DFT results

r2SCAN predicts that Co2PdPt9 (#123) has a magnetic moment of 0.58 μB/atom.
r2SCAN predicts that Na2CeSbS4 (P2/m) has an electron effective mass of 0.47 m_e.
r²SCAN+rVV10 gives Cs2SnBr5Cl (#107) a formation energy of -1.53 eV/atom.
r²SCAN+rVV10 predicts that MgTe (#83) has a formation energy of -0.91 eV/atom. Experimentally, MgTe (wurtzite (B4), P63mc) has a formation enthalpy of -208 kJ/mol (298 K).
r2SCAN predicts that Rb3ReH8 (I-42m) has an energy above hull of 0.0 meV/atom, a cohesive energy of 2.68 eV/atom, a density of 4.21 g/cm³ and a formation energy with spin-orbit coupling of -0.301 eV/atom.
r²SCAN+rVV10 gives Mg3InBi (#63) a mean Bader charge (Mg) of 1.36 e, a mean Bader charge (In) of -1.99 e and a mean Bader charge (Bi) of -2.09 e.
r²SCAN+rVV10 gives Ba2ZnSnS5 (#36) an electron mass (along a) of 0.27 m_e, an electron mass (along b) of 0.35 m_e and an electron mass (along c) of 0.49 m_e.
r2SCAN predicts that MgAs2O4 (P42/mbc) has a nearest neighbours (As–O) of 1.72 Å and a nearest neighbours (Mg–O) of 2.01 Å.
r2SCAN predicts that Ca2Ni7 (#166) has a resistivity times mean free path along worst axis of 23.0 ×10⁻¹⁶ Ω m² and a spin polarisation of current of 18 %.
r²SCAN+rVV10 predicts that Sr5YS6 (#12) has an interband ε2 (0.5 eV) of 1.5, an interband ε2 (0.75 eV) of 0.37, an interband ε2 (1 eV) of 0.12, an interband ε2 (1.25 eV) of 0.05, an interband ε2 (1.5 eV) of 0.14 and an interband ε2 (2 eV) of 0.16.
r²SCAN+rVV10 predicts that RbAuI2Br (#12) has a mean Bader basin volume (Rb) of 31.5 Å³, a mean Bader basin volume (Au) of 22.8 Å³, a mean Bader basin volume (I) of 46.1 Å³ and a mean Bader basin volume (Br) of 38.0 Å³.
r²SCAN+rVV10 gives KNa2In3I6 (C2/m) a band centre from the valence band top (filled shells, I 5p) of -2.19 eV.
r2SCAN predicts that KIn3O2F6 (P-3m1) has an electrons per atom (filled shells, O 2p) of 5.0, a band centre from the valence band top (filled shells, O 2p) of -1.06 eV, an electrons per atom (filled shells, F 2p) of 5.6 and a band centre from the valence band top (filled shells, F 2p) of -2.70 eV.
r2SCAN gives Y2PdPt3Al2 (P3m1) a bulk modulus of 130 GPa.
r²SCAN+rVV10 gives YB (Cmcm) a mean Bader charge (Y) of 1.19 e and a mean Bader charge (B) of -1.19 e.
r²SCAN+U gives BiGaCrO5 (C2/c) a density of 7.07 g/cm³.
r2SCAN predicts that NiAu2Ga2 (#11) has an electrons per atom (filled shells, Ni 3d) of 8.9, a band centre from the Fermi level (filled shells, Ni 3d) of -1.75 eV, an electrons per atom (filled shells, Au 5d) of 9.6, a band centre from the Fermi level (filled shells, Au 5d) of -5.11 eV, an electrons per atom (filled shells, Ga 4s) of 1.3 and a band centre from the Fermi level (filled shells, Ga 4s) of -6.58 eV.
r2SCAN predicts that Ca12Zn6In (#204) has a formation energy of -0.22 eV/atom.
r²SCAN+rVV10 gives ScSbTe (I4/mmm) an electrons per atom (filled shells, Sc 3d) of 1.8, a band centre from the Fermi level (filled shells, Sc 3d) of -2.20 eV, an electrons per atom (filled shells, Sb 5s) of 1.7, a band centre from the Fermi level (filled shells, Sb 5s) of -9.43 eV, an electrons per atom (filled shells, Sb 5p) of 3.5 and an electrons per atom (filled shells, Te 5s) of 1.8.
r2SCAN predicts that BaRhF6 (#148) has a Curie temperature of 1.3 K, a mean field temperature of 1.7 K, a Curie Weiss temperature of 1.7 K, a magnon bandwidth of 1.6 meV, a spin wave stiffness of 4.3 meV Å² and an exchange stiffness of 0.01 pJ/m.
r2SCAN predicts that CuCdPu2O8 (#65) has a sizes of spin moments (with spin-orbit coupling, Cu) of 0.68 μB, a sizes of spin moments (with spin-orbit coupling, Pu) of 1.74 μB, a sizes of spin moments (with spin-orbit coupling, O) of 0.12 μB and a net spin moment (with spin-orbit coupling) of 2.77 μB per formula unit.
r2SCAN gives CuZn2MnS4 (I-42m) a nearest neighbours (Cu–S) of 2.29 Å, a nearest neighbours (Zn–S) of 2.33 Å and a nearest neighbours (Mn–S) of 2.35 Å.
r²SCAN+U predicts that LiUCl5 (#15) has a mean Bader basin volume (Li) of 3.8 Å³, a mean Bader basin volume (U) of 19.1 Å³ and a mean Bader basin volume (Cl) of 35.8 Å³.
r2SCAN predicts that YCuSnSe3 (#11) has a distance to the next valence band of 0.10 eV.